According to transition-state theory on optB88-vdW//r2SCAN+rVV10 (no better than guessing on published processes), the initial uptake of bis(ethylcyclopentadienyl)ruthenium after the inhibitor aniline (100 Pa; a full layer wherever it stays) on bare Ru(0001) versus methylated amorphous SiO<sub>2</sub> (SiOCH model) with 2.8 Si-CH<sub>3</sub> per nm² and 1.4 OH per nm² (under 10 Pa of precursor) (remark: r2SCAN+rVV10 missed its lab check on sticking probabilities; first steps on ideal surfaces, not a film's selectivity; one patch of a glass that a learned potential made; the limits are for a further step that takes 1 s or no time; the slab may have a lower form; this approach missed its lab check on selectivity; uptake on Ru(0001) may be too high; uptake on SiOCH is rough) has a minimum log10 ratio of the uptake rate on Ru(0001) to that on SiOCH at 150 °C of 14.4 and an upper limit of the log10 uptake-rate ratio Ru(0001)/SiOCH at 150 °C of 18.1.